Calculated properties

[r2SCAN] Sc4IrNi2Zn in R-3m, neutral zinc monovacancy, 32-atom supercell, referenced to the pure elements: defect formation energy = 0.97 eV